Simulation summary

Task: estimate the rev-vdW-DF2 result for CH3 on the (111) surface of iridium precovered with 2.9 PF3 species per nm² (slab cell with a surface area of 1.03 nm²).
Answer: shortest bond from adsorbate C to surface Ir 2.12 Å and C-H bond length within the adsorbate 1.10 Å